{"compound": "Na3AgO2", "space_group": "Ibam, No. 72", "method": "Boltzmann equation in r²SCAN", "average lattice thermal conductivity at 300 K from the Boltzmann transport equation with r2SCAN [W/(m K)]": 4.32}
{"compound": "Cd(NO3)Br", "space_group": "Pc, No. 7", "method": "HSE06+D3", "net spin moment [μB per atom]": 0.00}
{"compound": "CaO", "space_group": "P63/mmc, No. 194", "system": "temperature: 300, bands: hse06, doping: 19", "method": "r²SCAN's bands fitted to HSE06's (with spin-orbit coupling)", "signed HSE06+SOC energy gap of the underlying bands (negative = overlap) [eV]": 5.17}
{"compound": "LuCI", "space_group": "C2/m, No. 12", "method": "r²SCAN+rVV10", "ΔHf [eV per atom]": -0.97}
{"compound": "CrB-type ThPt", "method": "DFT (r2SCAN)", "r2SCAN electron-phonon resistivity at 300 K in the lowest-resistivity direction [uOhm cm]": 13.83, "ratio of the largest to the smallest principal resistivity calculated with r2SCAN": 1.22, "ρph(77 K) from Ziman's formula with r2SCAN [uOhm cm]": 3.27, "r2SCAN phonon-limited TCR at 300 K [% per K]": 0.34, "Drude scattering time τ at 300 K [fs]": 12.5, "r2SCAN plasma frequency [eV]": 5.13}
{"compound": "BaCd3Te4", "space_group": "P3121", "method": "r²SCAN+rVV10", "calculated Eg [eV]": 1.31}
{"compound": "Cs4Br9Cl3", "space_group": "Pm, No. 6", "method": "an optimally tuned hybrid (PBE-based, with a spin-orbit correction)", "calculated lowest direct band gap minus fundamental band gap from the optimally tuned hybrid [eV]": 0.04}
{"compound": "NaBi3O4I2", "space_group": "Amm2, No. 38", "method": "DFT (r2SCAN)", "total (electronic + ionic) dielectric constant used for polaron modeling": 25.8}
{"compound": "BaSb8", "space_group": "P4/mmm, No. 123", "method": "r²SCAN+rVV10", "mean atomic volume [Å³/atom]": 31.7}
{"compound": "AuCu3-type YbSn3", "method": "DFT (r2SCAN)", "crystal density [g/cm^3]": 8.56, "E_compound − E_competing phases [meV per atom]": -13, "atomisation energy per atom [eV per atom]": 3.37}
{"compound": "BaPbBr3Cl", "space_group": "Pmc21, No. 26", "method": "at 0 K, r²SCAN", "largest linear electro-optic coefficient at constant strain [pm/V]": 17.29, "constant-strain EO figure of merit n³r in the most favorable direction [pm/V]": 149.2, "highest ratio of constant-strain n³r to relative permittivity along the field [pm/V]": 8.89}
{"compound": "double perovskite La2MgGeO6", "method": "DFT (r2SCAN)", "calculated Eg [eV]": 4.89}
{"compound": "Hf6NiSb2", "space_group": "P-62m, No. 189", "method": "DFT-LDA", "mean atomic volume [Å³/atom]": 19.5}
{"compound": "YReB2", "space_group": "Pnma, No. 62", "method": "DFT (r2SCAN)", "ΔHf [eV per atom]": -0.58}
{"compound": "Mg2Hg2In", "space_group": "I4mm, No. 107", "method": "DFT (r2SCAN)", "crystal density [g/cm^3]": 8.56, "atomisation energy per atom [eV per atom]": 1.49, "DOS(EF) [per eV per atom]": 0.35}
{"compound": "PbP2N4", "space_group": "Cm, No. 8", "method": "r²SCAN+rVV10", "ΔHf [eV per atom]": -0.40}